First-principles data

At the SCAN level, neutral $\mathrm{V_{Ge}}$ (site 2 of 11) in SnGe$_{11}$ (No. 6) (cell size N$_{atoms}$ = 24) (remark: doubtful: a label or description may not fit the structure that was computed) shows a D(E) averaged from about 0.4 eV below to about 0.4 eV above E$_F$ of 0.170 states/eV per atom. At the WC level, a (010)-oriented PtNiCu$_6$ surface (No. 12) (d$_{slab}$ = 9.1 Å) shows a work function Φ of 4.9 eV. At the DFT (r2SCAN) level, neutral $\mathrm{V_{Y}}$ in Y$_2$IrRh$_3$Ge$_4$ (No. 115) (30-atom supercell, elemental reference states) shows an E$_{form}$ of 3.9 eV. According to AM05, the (100) surface of MgCd4S3Te2 (I-4m2) (4.3 Å film) has an ionization energy of 5.5 eV. At the DFT (r2SCAN) level, $\mathrm{Zr_{Y}}$ (10-fold site) in Y$_2$NiGe$_6$ (No. 6) (on 1 of 8 sublattice sites) shows a D(E) averaged from about 0.4 eV below to about 0.4 eV above E$_F$ of 0.243 states/eV per atom. At the hybrid DFT (HSE06) level, CaLa$_2$RuO$_6$ (No. 14) (remark: doubtful) shows a calculated maximum gap around the Fermi energy of 1.958 eV. According to optB86b-vdW, a (110)-oriented Y$_3$PdAg$_2$ surface (No. 123) (d$_{slab}$ = 5.0 Å) has a work function Φ of 3.3 eV. According to DFT (r2SCAN), $\mathrm{Ga_{Al}}$ in Pu$_3$Al (No. 99) (on 1 of 8 sublattice sites) has a D(E) averaged from about 0.4 eV below to about 0.4 eV above E$_F$ of 1.344 states/eV per atom, a total spin magnetic moment of the cell of 0.018 Bohr magnetons and a largest local spin magnetic moment μ$_{spin}$ of 4.498 Bohr magnetons. According to r²SCAN+SOC, a (010)-oriented BaRu$_2$Ge$_2$ surface (No. 70) (d$_{slab}$ = 10.5 Å) has a work function Φ of 3.8 eV. At the r²SCAN+D3(BJ) level, a freestanding sheet of HfZrNbS$_6$ (No. 149) (2L) shows a mean nearest-neighbour (NN) spacing of 2.500 Å, a thickness d from the bottommost to the topmost atom of 8.823 Å and an average spacing between adjacent layers of 5.869 Å. According to r²SCAN+rVV10, Pb substituting for In in InGaS3 (P61) (1 in 6) has a substitutional energy of 1.6 eV. At the hybrid DFT (HSE06) level, a (11$\bar{2}$0)-oriented KNaGe$_2$As$_2$ surface (No. 156) (d$_{slab}$ = 5.7 Å) shows an E$_{surf}$ of 0.3 J m⁻².